Task: estimate the DFT-LDA result for ZnTiF6 (space group P-31c).
Answer: Debye temperature from elastic constants 435.6 K

Q: What does GAM give for tetragonal NbPt2Ni (space group I4/mmm)?
A: The Debye temperature from elastic constants is 369.4 K.

Q: What does DFT (r2SCAN) give for trigonal RaMgBiH (space group P3m1)?
A: The Debye temperature from elastic constants is 198.0 K.

Task: estimate the DFT (PBEsol) result for LiCd2GaSe4 (space group I-4).
Answer: Debye temperature from elastic constants 204.9 K

Task: estimate the DFT (r2SCAN) result for orthorhombic BiSbTe (space group Pnma).
Answer: Debye temperature from elastic constants 141.6 K

Q: What does DFT (PBEsol) give for orthorhombic Zr2CrTi2Mn (space group Cmcm)?
A: The Debye temperature from elastic constants is 307.5 K.

Task: estimate the optB86b-vdW result for cubic Cr3Si (space group Fm-3m).
Answer: Debye temperature from elastic constants 534.6 K
Measurements on Cr3Si (Pm-3n) find a Debye temperature of 439 K (film, Bloch-Grüneisen fit with parallel resistor, resistivity fit).

Task: estimate the PET-OMAD-S (machine-learned potential) result for Ga6P4SbAs (space group C222).
Answer: Debye temperature from elastic constants 347.0 K

Task: estimate the DFT (r2SCAN) result for tetragonal Ti2WAl (space group P4/mmm).
Answer: Debye temperature from elastic constants 415.3 K

Task: estimate the MACE-MPA-0 (machine-learned potential) result for rhombohedral MgHf2N (space group R3m).
Answer: Debye temperature from elastic constants 292.6 K

Task: estimate the PET-OMat-S (machine-learned potential) result for orthorhombic La3Cu (space group Pnma).
Answer: Debye temperature from elastic constants 135.8 K

Task: estimate the DFT (PBEsol) result for tetragonal AgTlSiSe4 (space group I-4).
Answer: Debye temperature from elastic constants 190.2 K

Task: estimate the DFT (r2SCAN) result for Ag3Cd2SbO6 (space group C2/m) (on the lattice of Ag3Cd2BiO6).
Answer: Debye temperature from elastic constants 277.5 K

Q: What does DFT (r2SCAN) give for α-PbO2-type GeO2 (space group Pbcn)?
A: The Debye temperature from elastic constants is 766.1 K.
Experiment gives GeO2 (tetragonal, P42/mnm) a Debye temperature of 870 K.

Task: estimate the PET-MAD-S 1.6 (machine-learned potential) result for tetragonal AgPd2Zn (space group P4/mmm) (started as P4/mmm).
Answer: Debye temperature from elastic constants 273.8 K

Q: What does DFT (PBEsol) give for orthorhombic InSbO4 (space group Cmcm)?
A: The Debye temperature from elastic constants is 283.8 K.